Computed values

DFT (r2SCAN) run on Cu2SO3 (space group P21/c), -1.6% biaxial strain in the (010) plane finished: onset of the high-absorption region (α ≥ 10/μm) = 2.432 eV, optical reflectivity at a wavelength of 589 nm = 21.45 %, refractive index at 589 nm = 2.706, extinction coefficient k at 589 nm = 0.211, refractive index at 193 nm = 1.757, extinction coefficient k at 193 nm = 0.812
rMS-RPBEl run on Ti8SiC3 (space group R-3m) finished: optical reflectivity at a wavelength of 589 nm = 48.47 %, refractive index at 589 nm = 2.857, extinction coefficient k at 589 nm = 2.702, refractive index at 193 nm = 1.438, extinction coefficient k at 193 nm = 2.436
HSE12 run on Pd2AuAgSn4 (space group P-3m1), +1.5% uniaxial strain along [0001], other dimensions held finished: calculated band gap = 0.00 eV
MACE-MPA-0 (machine-learned potential) run on IrAsTe (space group Pmn2_1) finished: shear modulus (VRH average) = 75.19 GPa, E_Hill = 191.3 GPa, polycrystalline Poisson's ratio ν (Hill average) = 0.272, longitudinal acoustic velocity (polycrystalline average) = 4.812 km/s, polycrystalline transverse sound velocity = 2.692 km/s, Debye characteristic temperature from elastic data = 323.1 K
PBEsol+SOC run on Co3RhZr4 (space group P4/mmm) finished: electronic DOS in a window of about ±0.2 eV centered on the Fermi energy = 1.079 states/eV per atom
optB88-vdW run on SnClI (space group Pnma) finished: average volume per atom = 30.2 Å^3/atom
MACE-MPA-0 (machine-learned potential) run on BaYLiS3 (space group P21/m) finished: average volume per atom = 25.2 Å^3/atom
RPA@PBEsol run on Al2Co3Ti (space group P4/mmm) (remark: doubtful: it includes the strain energy of another functional's geometry) finished: ΔE_f = -0.45 eV/atom
MS2 run on InHOSe (space group P2_1/m) (remark: doubtful) finished: hole effective mass (harmonic mean over directions) = 0.470 mₑ
DFT-PBEsol run on VNbTi2O8 (space group P2/m), under biaxial strain of +0.5% in the (001) plane finished: average volume per atom = 10.7 Å^3/atom
DFT (r2SCAN) run on Mo4NbAl3 (space group P4/mmm), under biaxial strain of -1% in the (100) plane finished: c-axis lattice parameter = 5.698 Å, mass per unit volume = 7.465 g/cm^3, ⟨d_NN⟩ = 2.617 Å, shortest Al nearest-neighbour distance = 2.634 Å, distance from aluminum to the furthest atom in its first coordination sphere = 2.849 Å, strain component in the direction normal to (100) = 0.504 %
MACE-MPA-0 (machine-learned potential) run on PbGe8C (space group R3m) (remark: without LO-TO splitting) finished: maximum zone-center phonon frequency (no LO-TO splitting) = 463 cm⁻¹